Calculated properties

Formula; System; Functional; Remark; Computed mean energy of the lowest Ge p level in the gap (above the valence band edge) [eV]; Computed bottom of the lowest Ge p level in the gap (above the valence band edge) [eV]; Computed top of the lowest Ge p level in the gap (above the valence band edge) [eV]; Filling of the lowest Ge p level in the gap [%]; Share on Ge of the lowest Ge p level in the gap [%]
4H-SiC (P63mc) with a substitutional Ge concentration of 1.3×10²¹/cm³ (2.78% of C lattice sites); neutral dopants periodically arranged on quasi-cubic sites (4 Si neighbors, symmetry 3m), undoped lattice constants from r2SCAN, SOC omitted; HSE06 on r2SCAN geometries; "not checked against measurements; another form is close in energy, and other methods may prefer it; the valence band edge is ill-defined"; 0.070; 0.010; 0.090; 100; 26